Computed values

| Crystal | System | Functional | Remark | Initial-state O 1s binding energy relative to the average for oxygen in the defect-free film [eV] | ΔE_B(O 1s, initial state) with respect to the same site in the defect-free cell [eV] |
|---|---|---|---|---|---|
| a-InGaZnO₄ | O atom (bonded to 2 In and 2 Zn; 3.91 Å from the defect) at interstitial H (charge +1; as a hydroxyl; nearest metals In at 2.4 Å, In at 2.7 Å, Zn at 2.8 Å, Ga at 2.8 Å and In at 2.9 Å) | r2SCAN | not checked against measurements; a learned potential made the glass; without the cell's charged background, about 0.2 eV higher per unit of positive charge; with the core hole its sign may differ | 0.05 | 0.16 |